Simulation summary

TiS₂ (P-3m1) by PBE+D3(BJ) => density of states within about 0.2 eV of the Fermi energy 0.179 states/eV per atom, mean Fermi velocity ⟨vF⟩ 3.335 10⁵ m/s, shear modulus (VRH average) 35.57 GPa, polycrystalline Young's modulus (Hill) 84.84 GPa, stiffness matrix element C11 147.0 GPa, stiffness matrix element C12 28.29 GPa
GaAlAsSb (R3m), -1% strain applied along the [0001] axis by HSE06@PBE => theoretical energy band gap 1.04 eV